Computed values

Sc3WRu4 in R-3m was studied in DFT-r2SCAN, where its elastic constant (C11) equals 319 GPa, its elastic constant (C12) equals 125 GPa, its elastic constant (C13) equals 135 GPa, its elastic constant (C33) equals 302 GPa, its elastic constant (C44) equals 109 GPa and its elastic constant (C14) equals 22.6 GPa.

Within DFT-r2SCAN, Co2MnGe in P4/mmm is found to have an elastic constant (C11) of 360 GPa, an elastic constant (C12) of 94.3 GPa, an elastic constant (C13) of 169 GPa, an elastic constant (C33) of 283 GPa, an elastic constant (C44) of 147 GPa and an elastic constant (C66) of 74.8 GPa.

Within DFT-r2SCAN, Ta4NbW3 in Pmmm is found to have an elastic constant (C44) of 76.4 GPa, an elastic constant (C55) of 57.6 GPa and an elastic constant (C66) of 52.5 GPa.

Y2Ni3IrP4 in P-4m2 was studied in DFT-r2SCAN, where its elastic constant (C11) equals 231 GPa, its elastic constant (C12) equals 123 GPa, its elastic constant (C13) equals 125 GPa, its elastic constant (C33) equals 277 GPa, its elastic constant (C44) equals 86.7 GPa and its elastic constant (C66) equals 26.2 GPa.

Y2S3 in P21/m was studied in DFT-r2SCAN, where its elastic constant (C11) equals 129 GPa, its elastic constant (C12) equals 36.4 GPa, its elastic constant (C13) equals 59.2 GPa, its elastic constant (C22) equals 132 GPa, its elastic constant (C23) equals 47.1 GPa and its elastic constant (C33) equals 138 GPa.

Within DFT-r2SCAN, SrZrSi2O7 in C2 is found to have an elastic constant (C44) of 85.3 GPa, an elastic constant (C55) of 92.3 GPa, an elastic constant (C66) of 52.2 GPa, an elastic constant (C15) of -12.2 GPa, an elastic constant (C25) of 44.7 GPa and an elastic constant (C35) of 20.7 GPa.

Within DFT-r2SCAN, NbV6Mo2 in C2/m is found to have an elastic constant (C44) of 32.4 GPa, an elastic constant (C55) of 50.9 GPa, an elastic constant (C66) of 34.9 GPa, an elastic constant (C15) of 32.9 GPa, an elastic constant (C25) of 3.0 GPa and an elastic constant (C35) of -21.2 GPa.

Within DFT-r2SCAN, BaNd2CoS5 in I4/mcm is found to have an elastic constant (C11) of 109 GPa, an elastic constant (C12) of 49.2 GPa, an elastic constant (C13) of 41.8 GPa, an elastic constant (C33) of 121 GPa, an elastic constant (C44) of 37.8 GPa and an elastic constant (C66) of 42.9 GPa.

C12H8CdN2O3S2 in P-1 was studied in r2SCAN+rVV10, where its elastic constant (C24) equals 2.2 GPa, its elastic constant (C25) equals 0.5 GPa, its elastic constant (C26) equals 0.2 GPa, its elastic constant (C34) equals -7.2 GPa, its elastic constant (C35) equals 1.4 GPa and its elastic constant (C36) equals -0.2 GPa.

Within DFT-r2SCAN, CaY2F8 in Fmm2 (remark: elastically unstable) is found to have an elastic constant (C11) of 158 GPa, an elastic constant (C12) of 28.0 GPa, an elastic constant (C13) of 38.0 GPa, an elastic constant (C22) of 142 GPa, an elastic constant (C23) of 72.7 GPa and an elastic constant (C33) of 113 GPa.

Within DFT-r2SCAN, Ti4ZnGe7 in I-4m2 is found to have an elastic constant (C11) of 233 GPa, an elastic constant (C12) of 96.4 GPa, an elastic constant (C13) of 58.6 GPa, an elastic constant (C33) of 191 GPa, an elastic constant (C44) of 82.4 GPa and an elastic constant (C66) of 118 GPa.

Within DFT-r2SCAN, Ag3GeSe2S2 in C2 is found to have an elastic constant (C44) of 19.6 GPa, an elastic constant (C55) of 10.5 GPa, an elastic constant (C66) of 16.6 GPa, an elastic constant (C15) of -4.8 GPa, an elastic constant (C25) of -2.2 GPa and an elastic constant (C35) of 3.8 GPa.

Within r2SCAN+rVV10, EuAl2Se4 in Cccm is found to have an elastic constant (C44) of 15.7 GPa, an elastic constant (C55) of 24.0 GPa and an elastic constant (C66) of 28.3 GPa.

Within DFT-r2SCAN, LaPt2CuGa in I-4m2 is found to have an elastic constant (C11) of 153 GPa, an elastic constant (C12) of 94.7 GPa, an elastic constant (C13) of 123 GPa, an elastic constant (C33) of 162 GPa, an elastic constant (C44) of 25.8 GPa and an elastic constant (C66) of 10.2 GPa.

Within DFT-r2SCAN, YZn2In in Pmma (remark: elastically unstable) is found to have an elastic constant (C44) of 34.7 GPa, an elastic constant (C55) of -11.2 GPa and an elastic constant (C66) of 51.6 GPa.

Within DFT-r2SCAN, Na5MoO4N in Cmcm is found to have an elastic constant (C44) of 33.7 GPa, an elastic constant (C55) of 25.9 GPa and an elastic constant (C66) of 45.8 GPa.